Calculated properties

Formula & Symmetry & Functional & Result \\
\hline
monoclinic Ca2HfVO6 & C2/m & r²SCAN+U & Ca-site V_zz -2.06 ×10²¹ V/m²; η of the EFG at Ca 0.30; size of the Ca NMR quadrupolar coupling C_Q 2.03 MHz; maximum calcium nuclear quadrupole resonance (NQR) frequency 0.431 MHz; Hf-site V_zz 10.8 ×10²¹ V/m²; η of the EFG at Hf 0.73 \\
PbLa2I2 & P-3m1 & r²SCAN+rVV10 & E above hull 0.0 meV/atom; atomization energy per atom 4.27 eV/atom; mass density 6.05 g/cm3; formation energy E_f calculated with spin–orbit coupling (SOC) -1.385 eV/atom \\
tetragonal Ti5B2Sb & I4/mcm & r2SCAN & plasma frequency ω_p 2.22 eV; root-mean-square Fermi velocity 1.80 ×10⁵ m/s; ρ_0λ product 20.6 ×10⁻¹⁶ Ω m²; smallest principal plasma frequency 2.14 eV; max. plasma freq. 2.27 eV; ρ_0λ along the best axis 20.2 ×10⁻¹⁶ Ω m² \\
monoclinic Fe8Al2Si & C2/m & r2SCAN & G 54.5 GPa; elastic modulus (E) 146 GPa; ν 0.34; mass density 6.66 g/cm3; bulk modulus (K) 148 GPa; universal anisotropy index A^U 8.8 \\
tetragonal Mg4TiIn5 & P4/mmm & r2SCAN & average titanium spin moment with its induced spin polarisation included 1.22 μ_B \\
orthorhombic NaLaZnTe3 & Cmcm & r²SCAN+rVV10 & d_NN(Zn–Te) 2.64 Å; d_NN(La–Te) 3.19 Å; d_NN(Na–Te) 3.32 Å \\
monoclinic Sr2LaSe3 & C2/m & r²SCAN+rVV10 & plasma frequency ω_p 3.25 eV; root-mean-square Fermi velocity 5.93 ×10⁵ m/s; ρ_0λ product 28.2 ×10⁻¹⁶ Ω m²; smallest principal plasma frequency 3.00 eV; max. plasma freq. 3.42 eV; ρ_0λ along the best axis 25.9 ×10⁻¹⁶ Ω m² \\
tetragonal BaAu2Al2 & I4/mmm & r2SCAN & density of states at the Fermi level with spin-orbit coupling 0.58 per eV per atom \\
rhombohedral Na2ThTeO6 & R-3 & HSE06 & calculated energy band gap 5.14 eV \\
La2NiB10 & Pbam & r2SCAN & occupation n_5d per La atom 1.8; La 5d-band center vs. E_F (occupied states) -4.14 eV; occupation n_4f per La atom 0.2; La 4f-band center vs. E_F (occupied states) -2.46 eV; occupation n_3d per Ni atom 8.6; Ni 3d-band center vs. E_F (occupied states) -2.84 eV \\
tetragonal Rh5Zn2SnB2 & P4/mbm & r2SCAN & worst-axis resistivity scaling figure of merit ρ_0 × λ 38.8 ×10⁻¹⁶ Ω m² \\
orthorhombic Sr2CaPd & Cmcm & r2SCAN & Sr-site V_zz 2.24 ×10²¹ V/m²; η of the EFG at Sr 0.10; size of the Sr NMR quadrupolar coupling C_Q 16.5 MHz; maximum strontium nuclear quadrupole resonance (NQR) frequency 2.75 MHz; Ca-site V_zz 2.13 ×10²¹ V/m²; η of the EFG at Ca 0.17 \\